Computed values

[DFT (r2SCAN)] La2GaN3 in C2/c: enthalpy of formation = -1.26 eV/atom
[r2SCAN+rVV10] Sb4 Sn3 Sr1 in Pnma, neutral strontium vacancy, Sr-rich: formation energy of the unrelaxed defect = 3.81 eV
[r2SCAN with HSE06 band edges] Lu4 O12 Zr3 in P1, fluorine dopant on an oxygen site, site 1a at 0.07 0.6 0.9, in the growth that favours it most: ΔH_f (E_F = E_VBM + E_g/2) = -0.98 eV
[r2SCAN+rVV10] As1 La4 Se3 in I4/mmm, (101) facet, top layer a half layer of LaSe, then LaSe and LaAs: isotropic surface stress f (tensile positive) = 0.8 N/m
[PBE0] 2H-AlN, defect pair of a calcium dopant on an aluminum site and an aluminum vacancy (remark: the host may rearrange around Ca_Al–v_Al(-1); Ca_Al–v_Al can rearrange into a lower defect): charge-state transition level (-1/-2) referenced to the VBM = 2.89 eV
[DFT (r2SCAN)] C1 Cr2 Si1 Y1 in Cmcm, (100) facet, top layer C1 Cr2 Si1 Y1, then C1 Cr2 Si1 Y1: local moment on the chromium atoms nearest the surface = 2.22 μB
[DFT (r2SCAN)] La1 O14 P5 in P2_1/c, neutral lanthanum vacancy, La-rich: formation energy of the unrelaxed defect = 19.80 eV, ΔM_tot = 3 μB
[r2SCAN with HSE06 band edges] Bi2 I1 Nd1 O4 in P4/mmm, bismuth-on-neodymium antisite defect, in the growth that favours it most (remark: further charges may be stable): ΔH_f (E_F = E_VBM + E_g/2) = 0.11 eV
[r2SCAN+rVV10] Ca5 Ge1 Se6 in C2/m, (111) facet, top layer Ca2Se2, then CaGeSe2, from the bulk band edges: IP = 4.82 eV
[DFT (r2SCAN)] Pd3 Sc4 Zn1 in P4/mmm, (100) facet, top layer 4 Sc, then Pd3Zn: work function φ = 3.54 eV
[DFT (r2SCAN)] B2 Fe2 Y1 in I4/mmm, (101) facet, top layer a half layer of Y, then Fe: surface energy = 2.62 J/m²
[DFT (r2SCAN)] β-Li3TaO4 in C2/c, neutral Li vacancy, site 8f at 0.19 0.12 0.89, Li-rich: formation energy of the unrelaxed defect = 5.72 eV, ΔM_tot = 1 μB
[hybrid DFT (HSE06)] Mo1 S4 Se4 W3 in P-6m2, (0001) facet, top layer S, then W, S, Se and W, from the bulk band edges: IP = 5.39 eV
[r2SCAN+rVV10] As4 Ge1 Te7 in P-3m1, neutral tellurium vacancy, site 1b at 0 0 0.5, Te-rich: ΔM_tot = 0.0 μB
[r2SCAN with HSE06 band edges] AgSnO(AsO4) in C2/c, As on Sn's site (remark: further charges may be stable): charge-state transition level (+1/-1) referenced to the VBM = 1.91 eV, charge-state transition level (+1/-1) under the CBM = 0.39 eV
[r2SCAN with HSE06 band edges] wurtzite ZnS in P63mc, interstitial Zn, in the growth that favours it most (remark: further charges may be stable): E_form at the VBM (q = +2) = -0.87 eV, E_form at the VBM (q = +1) = 1.02 eV, E_form at the VBM (q = 0) = 3.41 eV
[r2SCAN+rVV10 with HSE06 band edges] NaCl-type LaP, interstitial lithium atom, in the growth that favours it most (remark: Its formation energy is below zero at every Fermi level, so either the crystal takes up this defect in bulk, or a competing phase that would limit it isn't listed): ΔH_f (E_F = E_VBM + E_g/2) = -0.33 eV
[r2SCAN with HSE06 band edges] Au2 Ba1 O8 Sr4 in I4/mmm, gold-on-barium antisite defect (remark: further charges may be stable): zero-phonon line energy E_ZPL for capture of an electron by the defect with charge 0 = 1.56 eV, Franck–Condon relaxation energy on electron trapping by the 0 charge state = 0.49 eV, average phonon energy ⟨ħω⟩ for electron trapping at a defect of charge 0 = 56 meV, lower limit of the Huang-Rhys parameter for electron capture at q = 0 = 8.7, classical barrier for nonradiative electron capture in the 0 charge state = 0.60 eV, photoluminescence peak energy for radiative recombination of a conduction-band electron with the defect in charge state 0 = 1.08 eV
[PBE0] monoclinic ZrO2, defect pair of a carbon dopant on an oxygen site and a germanium dopant on a zirconium site (remark: the host may rearrange around C_O–Ge_Zr(+6); C_O–Ge_Zr(+6) may not be converged): charge-state transition level (+6/+4) referenced to the VBM = 2.15 eV
[r2SCAN+rVV10 with HSE06 band edges] 2H-WS2 in P6_3/mmc, rhenium dopant on a tungsten site, in the growth that favours it most: E_form at the VBM (q = +1) = 0.07 eV, E_form at the VBM (q = -1) = 2.62 eV
[r2SCAN+rVV10 with HSE06 band edges] Cu3 S8 Ta2 Tl3 in C2, copper-on-thallium antisite defect, site 2a at 0 0 0, in the growth that favours it most: E_form at the VBM (q = 0) = 0.94 eV, E_form at the VBM (q = -2) = 6.65 eV
[r2SCAN+rVV10 with HSE06 band edges] chalcopyrite CuInTe2, indium vacancy (remark: further charges may be stable): number of unpaired electrons per defect of charge -2 = 1, number of unpaired electrons per defect of charge -3 = 0.00
[DFT (r2SCAN)] Ge3 O8 Zn2 in C2/m, (110) facet, top layer O, then O and Zn: surface energy = 1.24 J/m²
[hybrid DFT (HSE06)] Hf1 S4 Sn1 in C2/m: calculated bandgap in the monolayer limit = 1.20 eV
[DFT (r2SCAN)] C15 LaRh2, (111) facet, top layer Rh, then La: work function φ = 2.92 eV
[hybrid DFT (HSE06)] Bi1 Hf1 O6 Sb1 in P-31c, (10-10) facet, top layer Sb (out of HfSb), then a half layer of O, a half layer of O, Hf (out of HfSb) and Bi2O4, from the bulk band edges: IP = 6.32 eV
[hybrid DFT (HSE06)] Na1 Rb1 S1 in P4/nmm, (100) facet, top layer Na1 Rb1 S1, then Na1 Rb1 S1, from the bulk band edges: CBM depth below vacuum = 0.88 eV
[hybrid DFT (HSE06)] tetragonal YOF, zirconium dopant on an yttrium site: charge-state transition level (+1/0) referenced to the VBM = 5.11 eV, charge-state transition level (+1/0) under the CBM = 1.53 eV, charge-state transition level (0/-1) referenced to the VBM = 5.73 eV, charge-state transition level (0/-1) under the CBM = 0.91 eV
[DFT (r2SCAN)] MnB4 in Pnnm, (100) surface, ending in B over B and B: work function φ = 5.00 eV
[DFT (r2SCAN)] PdPt3Cu2 in P-3m1, (10-11) surface, ending in 3 Pt over PdCu2: work function φ = 5.27 eV
[r2SCAN with HSE06 band edges] B-Ta2O5, gallium dopant on a tantalum site (remark: further charges may be stable): charge-state transition level (0/-1) referenced to the VBM = 0.85 eV, charge-state transition level (0/-1) under the CBM = 3.84 eV, charge-state transition level (-1/-2) referenced to the VBM = 1.23 eV, charge-state transition level (-1/-2) under the CBM = 3.46 eV
[DFT (r2SCAN)] La1 Ni1 Sb1 in F-43m, (100) facet, top layer LaSb, then Ni, from the bulk band edges: CBM depth below vacuum = 2.73 eV